DFT results

## Li₉Nd₃Cu₄ (P4/mmm, No. 123)
DFT (r2SCAN) results
density: 3.80 g/cm³
energy above competing phases: 57 meV/atom
states at Fermi level: 0.48 per eV per atom

## Mn₂FeMoO₆ (P1, No. 1)
r2SCAN+U results
density: 5.38 g/cm³
energy above competing phases: 65 meV/atom

## Ta₃V₃IrAu (R3, No. 146)
DFT (r2SCAN) results
density: 14.37 g/cm³
cohesive energy: 6.34 eV/atom
states at Fermi level: 0.78 per eV per atom

## YSc(BO₃)₂ (R3̄, No. 148)
DFT (r2SCAN) results
density: 3.83 g/cm³
energy above competing phases: 11 meV/atom
cohesive energy: 7.07 eV/atom

## PbGeF8 (C2/m)
DFT (r2SCAN) results
density: 5.19 g/cm³
energy above competing phases: 4 meV/atom
cohesive energy: 3.66 eV/atom

## Rb₄I₃Br (R3̄m, No. 166)
r2SCAN+rVV10 results
density: 3.59 g/cm³
energy above competing phases: 4 meV/atom
cohesive energy: 2.92 eV/atom

## SrLaAlO₄ (I4mm, No. 107)
DFT (r2SCAN) results
density: 5.95 g/cm³
energy above competing phases: -10 meV/atom
cohesive energy: 6.39 eV/atom
measured: SrLaAlO4 (tetragonal, I4/mmm): density 5.93 g/cm³

## Y₁₂Ni₃Zn₄ (R3, No. 146)
r2SCAN+rVV10 results
density: 5.33 g/cm³
energy above competing phases: 52 meV/atom
cohesive energy: 4.11 eV/atom
states at Fermi level: 0.51 per eV per atom

## Nb₉Cu (R3̄m, No. 166)
DFT (r2SCAN) results
density: 8.55 g/cm³
energy above competing phases: 77 meV/atom
cohesive energy: 6.10 eV/atom
states at Fermi level: 1.35 per eV per atom

## KLi₂VS₄ (I4̄2m, No. 121)
r2SCAN+rVV10 results
density: 2.19 g/cm³
energy above competing phases: 30 meV/atom
cohesive energy: 3.95 eV/atom

## Ag₂SnSe₃ (Cc, No. 9)
r2SCAN+rVV10 results
density: 6.12 g/cm³
energy above competing phases: 18 meV/atom
cohesive energy: 3.25 eV/atom
measured: Ag2SnSe3 (cubic): density 7.05 g/cm³ (synthesized at 6.5 GPa and 1000 C, X-ray density)

## CaNi₂Si₃ (I4̄m2, No. 119)
DFT (r2SCAN) results
density: 4.37 g/cm³
cohesive energy: 4.73 eV/atom
states at Fermi level: 0.35 per eV per atom